Calculated properties

| compound | space group | system | method | result | experimental value |
|---|---|---|---|---|---|
| As2Te | P-3m1 | - | optB86b-vdW | theoretical density 6.18 g/cm3; decomposition energy ΔE_d (compound minus competing phases) 32 meV per atom; density of states at the Fermi level 0.07 per eV per atom | - |
| W2TiC3 | No. 164 | - | DFT (r2SCAN) | theoretical density 12.18 g/cm3; decomposition energy ΔE_d (compound minus competing phases) 244 meV per atom; cohesive energy 7.47 eV atom⁻¹; density of states at the Fermi level 0.45 per eV per atom | - |
| MgSiXe4F14 | No. 79 | - | r2SCAN+rVV10 | theoretical density 4.03 g/cm3; decomposition energy ΔE_d (compound minus competing phases) 55 meV per atom; cohesive energy 2.78 eV atom⁻¹ | - |
| NbS2 | No. 194 | - | r2SCAN+rVV10 | theoretical density 4.49 g/cm3; cohesive energy 5.49 eV atom⁻¹; density of states at the Fermi level 0.481 per eV per atom | NbS2 (phase not stated): density 4.4 g/cm³, cohesive energy 5.68 eV per atom |
| LiBeN | P4/nmm | - | r2SCAN+rVV10 | theoretical density 2.33 g/cm3; decomposition energy ΔE_d (compound minus competing phases) 30 meV per atom; cohesive energy 4.43 eV atom⁻¹ | - |
| VCuK2Se2S2 | No. 2 | - | DFT (r2SCAN) | theoretical density 3.28 g/cm3; decomposition energy ΔE_d (compound minus competing phases) 2 meV per atom; cohesive energy 3.78 eV atom⁻¹ | - |
| Pt4AsS7 | No. 10 | - | DFT (r2SCAN) | theoretical density 7.48 g/cm3; decomposition energy ΔE_d (compound minus competing phases) 28 meV per atom; cohesive energy 4.30 eV atom⁻¹ | - |
| Sn4As | No. 166 | - | optB86b-vdW | theoretical density 6.74 g/cm3; decomposition energy ΔE_d (compound minus competing phases) 38 meV per atom; density of states at the Fermi level 0.43 per eV per atom | - |
| MgAs2Te4 | No. 166 | - | r2SCAN+rVV10 | theoretical density 5.82 g/cm3; decomposition energy ΔE_d (compound minus competing phases) 55 meV per atom; cohesive energy 2.82 eV atom⁻¹ | - |
| Ir3LiO8 | No. 12 | - | DFT (r2SCAN) | theoretical density 9.42 g/cm3; cohesive energy 4.83 eV atom⁻¹; density of states at the Fermi level 0.406 per eV per atom | - |
| YSi2 | Cmmm | - | DFT (r2SCAN) | theoretical density 4.16 g/cm3; cohesive energy 5.04 eV atom⁻¹; density of states at the Fermi level 0.419 per eV per atom | YSi2 (phase not stated): density 4.35 g/cm³ (pycnometry) |
| Ag2Ni3Mn3FePdAs2O24P4 | No. 5 | - | r2SCAN+U | theoretical density 4.91 g/cm3; decomposition energy ΔE_d (compound minus competing phases) 27 meV per atom | - |
| GaV12O6 | R-3 | - | DFT-PBEsol | theoretical density 6.56 g/cm3; decomposition energy ΔE_d (compound minus competing phases) 126 meV per atom; density of states at the Fermi level 0.87 per eV per atom | - |
| Cd | No. 225 | without spin polarization | DFT (r2SCAN) | theoretical density 8.60 g/cm3; cohesive energy 1.05 eV atom⁻¹; density of states at the Fermi level 0.342 per eV per atom | Cd (hcp, P63/mmc): cohesive energy 1.16 eV per atom (atomisation energy); Cd (hexagonal, P63/mmc): density 8.65 g/cm³ (298 K) |
| Ti2GeO6 | P42/mnm | - | DFT (r2SCAN) | theoretical density 4.85 g/cm3; decomposition energy ΔE_d (compound minus competing phases) 34 meV per atom; cohesive energy 6.16 eV atom⁻¹ | - |
| CuNi3 | No. 221 | - | DFT (r2SCAN) | theoretical density 9.30 g/cm3; decomposition energy ΔE_d (compound minus competing phases) 54 meV per atom; cohesive energy 4.41 eV atom⁻¹; density of states at the Fermi level 0.83 per eV per atom | - |